Task: estimate the r²SCAN ΔSCF on r²SCAN+rVV10 geometries result for an N atom (in C2H11AlHfN3; bonded to 2 H and Hf; accepting an H bond from N) of the adsorbed product of the step Hf-N-H* + AlMe3 → Hf-N-AlMe2* + CH4 (earlier: HfCl4 binds at N-H and loses Cl as HCl, then NH3 replaces the grafted group's Cl with NH2, releasing HCl (three times)) on NH₂/NH-terminated β-Si₃N₄(0001) with 6.0 NH₂ nm⁻² and 6.0 NH nm⁻² (adsorbate coverage of 0.67 per nm²) (remark: not checked against measurements; the product may have lower forms).
Answer: N 1s core-level shift with respect to N bound to 3 H atoms in gaseous NH₃ -4.83 eV, initial-state contribution to the nitrogen 1s chemical shift from nitrogen with 3 bonded hydrogen neighbours in NH₃ vapour -2.20 eV and N 1s BE shift due to final-state effects, referenced to N with 3 bonded H neighbors in NH₃ vapor -2.63 eV

Q: What does r²SCAN ΔSCF on r²SCAN+rVV10 geometries give for an N atom (bonded to 2 C and Si) of intact adsorbed SiH3(NiPr2) on pristine RuAl(110) (adsorbate coverage of 1.00 per nm²) (remark: not checked against measurements; at best metastable, as a reacted form is lower)?
A: The N 1s core-electron binding energy shift (ΔCEBE) relative to N attached to 2 C and Si in an isolated SiH₃(NiPr₂) molecule, once the adsorbate-free surface's work function is added is -0.46 eV, the initial-state part of the N 1s shift (relative to N bonded to 2 C and Si in gaseous SiH3(NiPr2), after adding the adsorbate-free surface's work function) is 1.31 eV and the final-state (screening) part of the N 1s shift (relative to N bonded to 2 C and Si in gaseous SiH3(NiPr2), after adding the adsorbate-free surface's work function) is -1.77 eV.

Q: What does r²SCAN ΔSCF on r²SCAN+rVV10 geometries give for an N atom (in C6H18N3Ti; bonded to 2 C and Ti; one of 2 alike) of the adsorbed product of the step Ti(NMe2)4 → Ti(NMe2)3* + NMe2* on Mo(110)-(2×1)-O (θ = 1/2, 3-fold hollow sites) (adsorbate coverage of 0.89 per nm²) (remark: not checked against measurements; the product may have lower forms)?
A: The ΔBE(N 1s) relative to N bound to 2 C and Ti in TDMAT vapor, with the surface's pre-adsorption work function φ added is 0.08 eV, the initial-state part of the N 1s shift (relative to N bonded to 2 C and Ti in gaseous Ti(NMe2)4, after adding the adsorbate-free surface's work function) is 1.82 eV and the final-state (screening) part of the N 1s shift (relative to N bonded to 2 C and Ti in gaseous Ti(NMe2)4, after adding the adsorbate-free surface's work function) is -1.74 eV.

Q: What does r²SCAN ΔSCF give for an oxygen-for-nitrogen substitution in AlN (charge -1, atom: N with 4 Al at 1.83 to 1.91 Å, 4.2 Å from the defect) (remark: such values missed their lab check)?
A: The N 1s core-level shift relative to the perfect crystal is -1.00 eV, the N 1s initial-state CLS vs. defect-free bulk is -0.89 eV and the ΔE_B(N 1s) due to final-state effects (vs. the pristine host) is -0.11 eV.